DFT results

elementary step CHNH* → HCN* + H* at the Hf/N-terminated (100) surface of HfN by rev-vdW-DF2 (remark: not checked against measurements; the program warned about an electronic state) -> reaction energy at infinite separation of the adsorbed species 0.09 eV
CuI* dissociation to Cu* and I* on the Cu(111) surface by rev-vdW-DF2 (remark: this method puts whole depositions too far uphill) -> reaction energy at infinite separation of the adsorbed species 0.04 eV
loss of one H atom from adsorbed NH3 to the Ir(111) surface, leaving NH2* and H*, at a NH precoverage of 7.8 per nm², cell cross-section 1.03 nm^2 by RPBE//rev-vdW-DF2 (remark: not checked against measurements) -> reaction energy at infinite separation of the adsorbed species 0.45 eV
7 at.% F-doped silica glass (SiOF) modeled as Si36F8O68, reaction Si-F + H2O → Si-OH + HF of one molecule with one Si-F bond, for one reaction site picked to give a low-energy transition state, where F bonded to 1 Si is displaced from Si bonded to 1 F and 3 O, breaking a 1.58 Å bond by rev-vdW-DF2 on r2SCAN+rVV10 geometries (remark: the same calculation in r2SCAN+rVV10 missed its lab check on reaction energies; the glass is a bond-switching model) -> net reaction energy (zero at infinitely separated molecule and glass, byproduct evolved as free gas, exothermic negative) 0.27 eV
CH3CH(CH3)CH3* → CH3C(CH3)CH3* + H* on the Si-terminated tetragonal WSi2(112) surface by RPBE//rev-vdW-DF2 (remark: not checked against measurements) -> reaction energy at infinite separation of the adsorbed species -0.57 eV
decomposition of surface-bound CH2CH to surface-bound CH2C and hydrogen adatom on Mo(321) by optB88-vdW//rev-vdW-DF2 (remark: not checked against measurements) -> reaction energy at infinite separation of the adsorbed species -0.54 eV
AlBr2Cl(a) → AlBr2(a) + Cl(a) on the Al-terminated (110) face of Al3Ta by RPBE//rev-vdW-DF2 (remark: this method puts whole depositions too far uphill) -> reaction energy at infinite separation of the adsorbed species 0.31 eV
the reaction CH2CHCHCH2* → CH2CHCCH2* + H* on Rh(111) by rev-vdW-DF2 (remark: not checked against measurements) -> reaction energy at infinite separation of the adsorbed species -0.04 eV
AlN(0001) slab in which three of every four top aluminum atoms carry NH2 and the fourth carries NH3, reaction N-H* + HfCp(NMe2)3 → N-Hf(NMe2)3* + CpH (HfCp(NMe2)3 = (cyclopentadienyl)tris(dimethylamido)hafnium), simulation cell cross-section 1.00 nm² by r2SCAN+rVV10 (remark: not checked against measurements; other bonds change too; the gaseous product is hardly bound there; the polar slab has an unscreened field) -> reaction energy to the adsorbed products, relative to the separated reactants 0.74 eV
the reaction CH2* → CH* + H* on Si-terminated NbSi2(10-12) by optB88-vdW//rev-vdW-DF2 (remark: not checked against measurements) -> reaction energy at infinite separation of the adsorbed species -0.17 eV
bare Ru(0001), reaction HfI4 → HfI3* + I*, 1.01 nm² cell by RPBE//r2SCAN+rVV10 (remark: not checked against measurements; other bonds change too) -> reaction energy before product desorption, relative to the separated reactants, with the surface annealed -2.26 eV
otherwise clean germanium (001)-(2×1) surface whose top atomic layer is silicon, reaction Cl* + H* → HCl(g) (recombinative desorption) at neighbouring atoms of two dimers in one row (Si-Cl and Si-H), periodic surface cell, 2.56 nm² by r2SCAN+rVV10 (remark: not checked against measurements; a state with two lone dangling bonds may have a lower, spin-polarized form) -> reaction energy to the separated products 2.83 eV, surface reaction energy excluding product desorption 2.48 eV, desorption energy of the gaseous product 0.35 eV
a-SiO2 with a surface OH coverage of 4.1 per nm², reaction [C4H9O3P]H* + Hf(OtBu)4 → [C4H9O3P]Hf(OtBu)3* + tBuOH (Hf(OtBu)4 = tetrakis(tert-butoxo)hafnium) at a full inhibitor layer of butylphosphonic acid (bound by BuPO3H2 + OH* → PC4H10O3* + H2O; 3.4 per nm²), simulation cell cross-section 1.45 nm² by rev-vdW-DF2//r2SCAN+rVV10 (remark: not checked against measurements; a chelated product may be lower; one patch of a glass that a learned potential made; the slab has a lower form) -> reaction energy to the adsorbed products, relative to the separated reactants -0.23 eV, ΔE_rxn (separated reactants → separated products) -0.74 eV
NiAl(110) with 1.1 Br per square nanometre adsorbed on its terrace, etch step *NiBr + *Br → NiBr2(g) (the Ni is an adatom, and takes Br from the terrace), 0.92 nm^2 surface supercell by r2SCAN+rVV10 (remark: not checked against measurements) -> reaction energy excluding product desorption 0.10 eV, reaction energy to the adsorbed product in its most stable configuration found -0.16 eV
the reaction MoF* + H* → Mo* + HF* on Si-terminated hexagonal MoSi2(10-11) by rev-vdW-DF2 (remark: this method puts whole depositions too far uphill) -> reaction energy at infinite separation of the adsorbed species 2.06 eV
Pt(111) at a terrace loading of 0.9 F/nm², etch step *PtF + *F → PtF2(g) (the Pt is an adatom, and takes F from the terrace), 1.07 nm^2 surface supercell by rev-vdW-DF2//r2SCAN+rVV10 (remark: not checked against measurements; its electronic state is in doubt; the product is barely a minimum) -> reaction energy excluding product desorption 0.20 eV
H/GaN(0001), with the reaction site excluded from the H coverage, reaction CH3* + H* → CH4(g) (recombinative desorption) at two neighbouring top atoms (In-CH3 and Ga-H), θ_H = 0.75 ML, cell area 1.05 nm² by rev-vdW-DF2//r2SCAN+rVV10 (remark: not checked against measurements) -> reaction energy to the separated products 0.93 eV, surface reaction energy excluding product desorption 0.72 eV, desorption energy of the gaseous product 0.21 eV
AlH(CH3)2I(a) → Al(CH3)2I(a) + H(a) on the Al-terminated (110) face of Al3Ti by optB88-vdW//rev-vdW-DF2 (remark: this method puts whole depositions too far uphill; a bond is so stretched that an adsorbate may be little more than its pieces; an adsorbate has partly split) -> reaction energy at infinite separation of the adsorbed species 0.13 eV
a-Al2O3 with a surface OH coverage of 7.2 per nm², reaction O-H* + MoCl5 → O-MoCl4* + HCl at a full inhibitor layer of acetylacetone (enol) (bound by Hacac + OH* → C5H7O2* + H2O; 3.6 per nm²), less one molecule per cell,, simulation cell cross-section 1.11 nm² by HSE06-D3(BJ)//r2SCAN+rVV10 (remark: not checked against measurements; a product has no bond to the surface, and might desorb; a surface atom is drawn up, over an unknown barrier; one patch of a glass that a learned potential made; the slab has a lower form) -> reaction energy to the adsorbed products, relative to the separated reactants -2.27 eV, ΔE_rxn (separated reactants → separated products) -1.88 eV
the reaction SiCl3CH3* → SiCl2CH3* + Cl* on Ni/Si-terminated NiSi(111) by r2SCAN+rVV10//rev-vdW-DF2 (remark: not checked against measurements) -> reaction energy at infinite separation of the adsorbed species -1.51 eV
W(110) with 3.5 Cl per nm² on its terrace, etch step *WO + *Cl → WOCl(g) (the W is an adatom, and takes Cl from the terrace), 1.13 nm² cell by rev-vdW-DF2//r2SCAN+rVV10 (remark: not checked against measurements) -> reaction energy excluding product desorption -0.69 eV, reaction energy to the adsorbed product in its most stable configuration found -0.82 eV
silicon (100) surface, 2×1 dimer reconstruction, with one hydrogen atom on each dimer atom, reaction Si-H* + SiH3Cl → Si-Cl* + SiH4, simulation cell cross-section 1.18 nm² by optB88-vdW//r2SCAN+rVV10 (remark: not checked against measurements) -> reaction energy to the adsorbed products, relative to the separated reactants -0.32 eV, ΔE_rxn (separated reactants → separated products) -0.12 eV, desorption energy of the gaseous by-product 0.20 eV
Co(CO)2* dissociation into Co(CO)* and CO* on the Al/Co-terminated CoAl(110) surface by r2SCAN+rVV10//rev-vdW-DF2 (remark: this method puts whole depositions too far uphill; the energy of spin polarization is rev-vdW-DF2's; the slab's lower magnetic state isn't used) -> reaction energy at infinite separation of the adsorbed species 0.18 eV
a-HfO2 with a surface OH coverage of 6.7 per nm², reaction O-[C3H9Si]* + HfI4 → O-HfI3* + [C3H9Si]I at a full inhibitor layer of (dimethylamino)trimethylsilane (bound by SiMe3(NMe2) + H* → SiC3H9* + C2H7N; 2.5 per nm²), simulation cell cross-section 1.19 nm² by r2SCAN+rVV10 (remark: not checked against measurements; one patch of a glass that a learned potential made) -> ΔE_rxn (separated reactants → separated products) -0.27 eV
surface reaction SiH3SiH2SiH2(ad) → SiH3SiH2(ad) + SiH2(ad) on Si-terminated TiSi2(021) (C49 phase, axis order a < c < b) by RPBE//rev-vdW-DF2 (remark: not checked against measurements) -> reaction energy at infinite separation of the adsorbed species -0.27 eV
amorphous MoO3 slab with a surface OH density of 4.1 per nm², modeling the native oxide on molybdenum, reaction O-H* + Hf(MeCp)2Me(OMe) → O-Hf(MeCp)2(OMe)* + CH4 (Hf(MeCp)2Me(OMe) = methoxo(methyl)bis(methylcyclopentadienyl)hafnium), simulation cell cross-section 1.46 nm² by HSE06-D3(BJ)//r2SCAN+rVV10 (remark: not checked against measurements; one patch of a glass that a learned potential made) -> ΔE_rxn (separated reactants → separated products) -2.60 eV, E(separated products) − E(separated reactants), with the surface annealed -2.82 eV
decomposition of surface-bound CH3CHNCH3 to CH3CNCH3* and H* on Ru/Si-terminated CsCl-type RuSi (110) by optB88-vdW//rev-vdW-DF2 (remark: not checked against measurements) -> reaction energy at infinite separation of the adsorbed species 0.00 eV
elementary step AlH3F* → AlH3* + F* at the Al/Rh-terminated (110) surface of RhAl by optB88-vdW//rev-vdW-DF2 (remark: this method puts whole depositions too far uphill) -> reaction energy at infinite separation of the adsorbed species 1.01 eV
cyclo[CCHCH2CHCHCH]* + * → cyclo[CCHCHCHCHCH]* + H* over Co(0001) by rev-vdW-DF2 (remark: not checked against measurements) -> reaction energy at infinite separation of the adsorbed species -0.47 eV
the reaction BO* → B* + O* on Al-terminated RuAl(100) by RPBE//rev-vdW-DF2 (remark: not checked against measurements) -> reaction energy at infinite separation of the adsorbed species 1.35 eV
reaction TaCpN* → TaN* + (Cp)* on N-terminated ε-TaN(10-11) by optB88-vdW//rev-vdW-DF2 (remark: this method puts whole depositions too far uphill) -> reaction energy at infinite separation of the adsorbed species 0.69 eV
pristine TiN(100), reaction MoF6 → MoF5* + F* at a full inhibitor layer of acetylacetone (enol) (bound by Hacac → C5H7O2* + ½ H2; 3.4 per nm²), simulation cell cross-section 1.78 nm² by rev-vdW-DF2//r2SCAN+rVV10 (remark: not checked against measurements; a product has no bond to the surface, and might desorb; its electronic state is in doubt) -> reaction energy to the adsorbed products, relative to the separated reactants -1.96 eV